{"compound": "Mg3CuO4", "space_group": "Pm-3m", "system": "-0.5% biaxial strain in the (001) plane", "method": "DFT (LDA)", "density of electronic states g(E) within roughly 0.2 eV on either side of the Fermi level [states/eV per atom]": 0.169}
{"compound": "InGa₃N₃As", "space_group": "P3m1, no. 156", "method": "DFT-PBEsol", "density of electronic states g(E) within roughly 0.2 eV on either side of the Fermi level [states/eV per atom]": 0.118}
{"compound": "tetramanganese nitride (Mn₄N)", "space_group": "P-43m, no. 215", "method": "DFT-PBE", "density of electronic states g(E) within roughly 0.2 eV on either side of the Fermi level [states/eV per atom]": 1.225}
{"compound": "Pd₂InAl₃", "space_group": "Fmm2, no. 42", "system": "-1% (100) biaxial strain", "method": "DFT-PBE", "density of electronic states g(E) within roughly 0.2 eV on either side of the Fermi level [states/eV per atom]": 0.401}
{"compound": "CaBe2Ge2-type SrPd₂Sb₂", "method": "DFT-PBE", "density of electronic states g(E) within roughly 0.2 eV on either side of the Fermi level [states/eV per atom]": 0.480}
{"compound": "Co₂NiSi₆", "space_group": "P-3m1, no. 164", "method": "DFT-PBEsol", "density of electronic states g(E) within roughly 0.2 eV on either side of the Fermi level [states/eV per atom]": 0.219}
{"compound": "iron(II) selenide (FeSe)", "space_group": "Fm-3m, no. 225", "method": "DFT-r2SCAN", "remark": "not the ground state", "density of electronic states g(E) within roughly 0.2 eV on either side of the Fermi level [states/eV per atom]": 1.432, "degree of spin polarisation around EF [%]": -73.01, "largest atomic spin magnetic moment [Bohr magnetons]": 3.388}
{"compound": "TaRuIrCo", "space_group": "Pmmm, no. 47", "method": "DFT-PBEsol", "density of electronic states g(E) within roughly 0.2 eV on either side of the Fermi level [states/eV per atom]": 0.847, "average electron speed at the Fermi level [10⁵ m/s]": 3.942}
{"compound": "Rh₂AgCu₃", "space_group": "Pm, no. 6", "method": "DFT (LDA)", "density of electronic states g(E) within roughly 0.2 eV on either side of the Fermi level [states/eV per atom]": 0.805}
{"compound": "NbW₃CrN₅", "space_group": "P3m1, no. 156", "system": "-0.5% (0001) biaxial strain", "method": "DFT-PBE", "density of electronic states g(E) within roughly 0.2 eV on either side of the Fermi level [states/eV per atom]": 0.582, "degree of spin polarisation around EF [%]": 25.51, "strain energy [meV/atom]": 1.099, "average in-plane stress (σxx + σyy)/2 (tensile > 0) [GPa]": -3.434}
{"compound": "LiZrNbAg", "space_group": "Pmm2, no. 25", "system": "-1% (100) biaxial strain", "method": "DFT-r2SCAN", "density of electronic states g(E) within roughly 0.2 eV on either side of the Fermi level [states/eV per atom]": 0.831, "average in-plane stress (σxx + σyy)/2 (tensile > 0) [GPa]": -1.450}
{"compound": "Nb₂CN", "space_group": "R-3m, no. 166", "method": "DFT-r2SCAN", "density of electronic states g(E) within roughly 0.2 eV on either side of the Fermi level [states/eV per atom]": 0.288, "average electron speed at the Fermi level [10⁵ m/s]": 7.739}
{"compound": "NaNbNCl", "space_group": "P-6m2, no. 187", "method": "DFT-PBEsol", "remark": "doubtful: the k-mesh, or the interpolation on it, may be too coarse", "density of electronic states g(E) within roughly 0.2 eV on either side of the Fermi level [states/eV per atom]": 0.515}
{"compound": "NiGa2Se4", "space_group": "I-42m", "method": "DFT-PBE", "density of electronic states g(E) within roughly 0.2 eV on either side of the Fermi level [states/eV per atom]": 0.605, "degree of spin polarisation around EF [%]": -65.40, "largest atomic spin magnetic moment [Bohr magnetons]": 1.076}
{"compound": "ReMoS₄", "space_group": "P-6m2, no. 187", "method": "rev-vdW-DF2", "density of electronic states g(E) within roughly 0.2 eV on either side of the Fermi level [states/eV per atom]": 0.619}
{"compound": "NiVN2Br2", "space_group": "P-6m2", "method": "DFT-PBEsol", "density of electronic states g(E) within roughly 0.2 eV on either side of the Fermi level [states/eV per atom]": 0.875, "degree of spin polarisation around EF [%]": -22.31, "largest atomic spin magnetic moment [Bohr magnetons]": 1.201}
{"compound": "AuGaSeTe", "space_group": "P4mm, no. 99", "method": "DFT-PBEsol", "density of electronic states g(E) within roughly 0.2 eV on either side of the Fermi level [states/eV per atom]": 0.407, "average electron speed at the Fermi level [10⁵ m/s]": 6.475}
{"compound": "KScPb₂O₆", "space_group": "Amm2, no. 38", "system": "P = 8 GPa", "method": "PW91", "density of electronic states g(E) within roughly 0.2 eV on either side of the Fermi level [states/eV per atom]": 0.061}
{"compound": "Ta₂ZnPb", "space_group": "Pmmm, no. 47", "method": "SCAN", "density of electronic states g(E) within roughly 0.2 eV on either side of the Fermi level [states/eV per atom]": 0.517}
{"compound": "MoWN₂", "space_group": "P-6m2, no. 187", "system": "in the CrWN₂ lattice", "method": "SCAN", "density of electronic states g(E) within roughly 0.2 eV on either side of the Fermi level [states/eV per atom]": 0.421, "average electron speed at the Fermi level [10⁵ m/s]": 7.520}
{"compound": "Ta₂WCN₂", "space_group": "Amm2, no. 38", "method": "DFT-r2SCAN", "density of electronic states g(E) within roughly 0.2 eV on either side of the Fermi level [states/eV per atom]": 0.044}
{"compound": "VWGe₂Si₂", "space_group": "P4/mmm, no. 123", "system": "-2% (001) biaxial strain", "method": "DFT-PBEsol", "density of electronic states g(E) within roughly 0.2 eV on either side of the Fermi level [states/eV per atom]": 0.330, "strain energy [meV/atom]": 15.14, "average in-plane stress (σxx + σyy)/2 (tensile > 0) [GPa]": -8.799}
{"compound": "IrPt₂NiSi₄", "space_group": "Pm, no. 6", "system": "-4.5% (001) biaxial strain", "method": "DFT-PBEsol", "density of electronic states g(E) within roughly 0.2 eV on either side of the Fermi level [states/eV per atom]": 0.272, "strain energy [meV/atom]": 66.29, "average in-plane stress (σxx + σyy)/2 (tensile > 0) [GPa]": -17.48}
{"compound": "ScIn3B3", "space_group": "R3m", "system": "+1.5% biaxial strain in the (0001) plane", "method": "revPBE", "density of electronic states g(E) within roughly 0.2 eV on either side of the Fermi level [states/eV per atom]": 0.389}
{"compound": "TaZn₂", "space_group": "Fd-3m, no. 227", "method": "WC", "density of electronic states g(E) within roughly 0.2 eV on either side of the Fermi level [states/eV per atom]": 0.377}
{"compound": "GeSi₃C", "space_group": "R3m, no. 160", "system": "+3.6% (0001) biaxial strain", "method": "rSCAN", "density of electronic states g(E) within roughly 0.2 eV on either side of the Fermi level [states/eV per atom]": 0.051}
{"compound": "rock-salt titanium monocarbide", "method": "AM05", "density of electronic states g(E) within roughly 0.2 eV on either side of the Fermi level [states/eV per atom]": 0.152, "average electron speed at the Fermi level [10⁵ m/s]": 5.525, "VRH shear modulus G [GPa]": 189.8, "isotropic Young's modulus in the Voigt–Reuss–Hill (VRH) scheme [GPa]": 461.4, "second-order elastic constant C11 [GPa]": 564.8, "second-order elastic constant C12 [GPa]": 123.2, "measured": "shear modulus = 186 GPa (single crystal, 298 K), Young's modulus = 430 GPa (whisker), C11 = 513 GPa (halite, single crystal), C12 = 113 GPa (cubic, single crystal, 298 K)"}
{"compound": "indium antimonate (InSbO₄)", "space_group": "P-4m2, no. 115", "method": "DFT-PBE", "remark": "doubtful", "density of electronic states g(E) within roughly 0.2 eV on either side of the Fermi level [states/eV per atom]": 0.025}
{"compound": "HgZnAl₆", "space_group": "P4/mmm, no. 123", "system": "-1.2% (110) biaxial strain", "method": "DFT-PBEsol", "density of electronic states g(E) within roughly 0.2 eV on either side of the Fermi level [states/eV per atom]": 0.365, "average in-plane stress (σxx + σyy)/2 (tensile > 0) [GPa]": -1.803}
{"compound": "Co₃Pt₂Cu₃", "space_group": "P4mm, no. 99", "system": "-2% (001) biaxial strain", "method": "DFT-PBEsol", "density of electronic states g(E) within roughly 0.2 eV on either side of the Fermi level [states/eV per atom]": 0.881, "degree of spin polarisation around EF [%]": -51.84, "largest atomic spin magnetic moment [Bohr magnetons]": 1.683, "strain energy [meV/atom]": 7.198, "average in-plane stress (σxx + σyy)/2 (tensile > 0) [GPa]": -5.072}
{"compound": "FeCoB₂", "space_group": "Pmn2₁, no. 31", "method": "WC", "density of electronic states g(E) within roughly 0.2 eV on either side of the Fermi level [states/eV per atom]": 0.594, "degree of spin polarisation around EF [%]": -66.77, "largest atomic spin magnetic moment [Bohr magnetons]": 1.237}
{"compound": "TaRuCo₂", "space_group": "P4/mmm, no. 123", "system": "strained +3% in shear between [001] and [110]", "method": "DFT-PBE", "density of electronic states g(E) within roughly 0.2 eV on either side of the Fermi level [states/eV per atom]": 1.085, "average electron speed at the Fermi level [10⁵ m/s]": 3.099, "strain energy [meV/atom]": 6.260, "τ_shear [GPa]": 5.182}